Calculations on the reaction OH* + H2S → SH* + H2O (surface group's replacement) on hydroxylated wurtzite ZnO(0001) (5.6 bridging OH nm⁻²) (1.08 nm² surface cell) with r2SCAN+rVV10 (remark: the polar slab has an unscreened field; the saddle covers only a later part of the step) yield a Zn-O distance at the transition state (a bond that the reaction breaks, longest of 3) of 2.97 Å and a lower bound on the transition state's imaginary frequency of 67 cm-1.
With r2SCAN+rVV10, we obtain for the reaction ZnEt2 → ZnEt* + Et* (dissociative adsorption) on m-HfO2(-111) surface, adsorbate-free (1.31 nm² supercell) a Zn-O distance at the transition state (a bond that the reaction forms) of 1.83 Å, a C-Hf distance at the transition state (a bond that the reaction forms) of 2.32 Å and a Zn-C distance at the transition state (a bond that the reaction breaks) of 2.79 Å.